According to N12, Ca3Cu7MgZn (R3m) has a density of states within about 0.4 eV of the Fermi energy of 0.484 states/eV per atom and a mixing energy relative to Ca$_{3}$Cu$_{7}$Zn$_{2}$ and Ca$_{3}$Cu$_{7}$Mg$_{2}$ in the R$\bar{3}$m structure of -1.561 meV/atom.
According to MS0, Cr1 Ir2 Rh1 (I$\bar{4}$m2) has a net spin moment of 0.40 μ_B/atom.
At the rev-vdW-DF2 level, Hg1 Pb1 Sn2 Te4 (P2/m) shows a density of states within about 0.4 eV of the Fermi energy of 0.371 states/eV per atom.
At the PBEsol+DMFT level, a Ga$_\text{Ge}$ center in L12 Fe$_{3}$Ge (1 in 8) shows a maximum dynamically screened moment of a d shell in the paramagnetic state of 1.770 μ_B and a max. d-shell μ$_{inst}$ of 2.317 μ_B.
According to LDA, a neutral N$_\text{i}$ center in Ga3 Ge1 Ni4 (R3) (32-atom cell) has a density of states within about 0.4 eV of the Fermi energy of 0.336 states/eV per atom.
According to r2SCAN, In2Ga3PAs4 (Imm2) has a hole effective mass (harmonic mean over directions) of 0.103 m0.
According to r2SCAN, a Ni$_\text{Co}$ center in Ag1 Co1 Y2 (P4/mmm) (1 in 8) (remark: doubtful: it includes the strain energy of another functional's geometry) has a ΔE$_{sub}$ of -0.24 eV.
According to HSE06, a neutral Va$_\text{N}$ center (site 1 of 4) in Al1 N8 Sc7 (P2/m) (32-atom cell, from the pure elements) (remark: doubtful: it includes the strain energy of another functional's geometry) has a formation energy E$_{f}$ of 3.99 eV.
According to PBEsol, V2W (P-3m1) has a mean atomic volume of 13.9 Å³ per atom.
According to PET-OMAD-S (machine-learned potential), an Al$_\text{Ga}$ center in Ca1 Ga3 Pd2 (P6/mmm) (1 in 18) has a ΔE$_{sub}$ of -0.16 eV.
At the r2SCAN level, Pt substituting for Al in Ta3AlC2 (P63/mmc) (1 in 8) shows a ΔE$_{sub}$ of 0.45 eV.
According to HSE06, a neutral Au$_\text{Sn}$ center in Ag1 Au3 Sn1 (C2/c) (30-atom cell, from the pure elements) (remark: doubtful: it includes the strain energy of another functional's geometry) has a formation energy E$_{f}$ of -0.01 eV.